Tin on the bismuth site in Ba-Bi compound Ba2Bi in I4/mmm (25% Sn) was studied in LAK, where its average DOS within approximately ±0.4 eV of the Fermi level equals 0.401 states/eV per atom.
A (10-10)-oriented surface of CsInBr3 (cesium indium bromide) in R-3 (9.4 Å film) was studied in HISS, where its calculated min. direct gap equals 2.199 eV.
Within PBEsol, a neutral Sn-on-Ga antisite in Y5Ga2Sn in Fmmm (32-atom cell, from the pure elements) (remark: doubtful: it relaxed to a cell whose proportions differ from the given one's by over 8%) is found to have an energy of formation of -0.35 eV.
The (100) surface of BaGaAlTe4 in P4/nbm (8.4 Å film) was studied in HSE06, where its E_vac − E_CBM equals 3.52 eV.